First-principles data

Task: estimate the HSE06 result for Cd3ZnSe2Te2 (#160).
Answer: calculated E_g^dir 1.166 eV